First-principles data

[r2SCAN+SOC] WMoO6 (space group #103), Nb(Mo) defect, 1 in 4: substitution energy = -0.55 eV